r²SCAN gives In1 P1 S2 Si1 (P222, No. 16) a magnetic moment of 0.00 μB per atom.
r²SCAN predicts that Al15 Fe32 Si1 V16 (Im-3m, No. 229) has a magnetic moment of 0.00 μB per atom.
r2SCAN+rVV10 gives perovskite LaRhO3 a magnetic moment of 0.00 μB per atom.
r²SCAN gives K2 O1 (Fddd, No. 70) a magnetic moment of 0.00 μB per atom.
r²SCAN predicts that Co1 N5 Ti2 Y2 (C2/m, No. 12) (remark: the magnetic order is undecided) has a magnetic moment of 0.21 μB per atom.
r2SCAN+U+rVV10 predicts that O2 Pb1 Ti1 (P4/mmm, No. 123) (remark: the magnetic order is undecided) has a magnetic moment of 0.00 μB per atom.
optB86b-vdW gives Bi2 Sr4 Te1 (I-42d, No. 122) a magnetic moment of 0.00 μB per atom.
r2SCAN+rVV10 gives Bi1 Ge1 Se4 (Pbcn, No. 60) a magnetic moment of 0.00 μB per atom.